DFT results

Q: What does HSE06 give for an yttrium substitutional on germanium (Y$_\text{Ge}$) in alpha-quartz germanium oxide (charge +2, spin 3/2, about C1 symmetry, nucleus: O with 1 Ge at 1.79 Å, with the most spin) (remark: a lower, rearranged state exists; a state with opposed spins is lower; the ground state is unsure)?
A: The p-projected spin magnetization within the atom's PAW sphere is 0.778 electrons.